Calculated properties

Formula & Space group & Case & Method & Remark & Result \\
\hline
Ru$_2$Si & Pnma & paired Ru and Si vacancies & RPBE + transition-state theory with r²SCAN vibrations & the same calculation in r2SCAN missed its lab check on diffusion in compounds; its lowest form is 2 × Ru vacancy plus Ru on Si's site; a lower path may exist & log10 of the defect diffusion coefficient along the c axis in cm²/s at 300 °C -17.7 \\
Ni$_5$Al$_3$ & Cmmm & point defect Al$_{i}$, a < b setting & r²SCAN + transition-state theory with r²SCAN vibrations & this method missed its lab check on diffusion in compounds; its lowest form is Al on Ni's site plus Ni interstitial; a lower path may exist & lg D of the migrating defect in the [010] direction (b axis), D in cm² s⁻¹, 300 °C -14.9 \\
RhSi & P213 & Rh-Si divacancy & r²SCAN + transition-state theory with r²SCAN vibrations & this method missed its lab check on diffusion in compounds; a lower path may exist & log10 of the defect diffusion coefficient in cm²/s at 300 °C -14.3 \\
Y vacancy on Al-terminated D019 Al3Y(10-11) & - & most stable bulk-truncated termination & r²SCAN + transition-state theory with r²SCAN vibrations & this method missed its lab check on pure metals' adatoms; its lowest form is Al vacancy plus Al on Y's site; a lower path may exist; this ideal face wouldn't be stable in equilibrium & base-10 logarithm of the defect diffusion coefficient (cm²/s) across [010] at 300 °C -33.0; log10 surface mass diffusivity δD [cm³/s], stoichiometric crystal, across [010], 100 °C -63.8; log10 surface mass diffusivity δD [cm³/s], stoichiometric crystal, across [010], 300 °C -43.9; log10 surface mass diffusivity δD [cm³/s], stoichiometric crystal, across [010], 400 °C -38.4 \\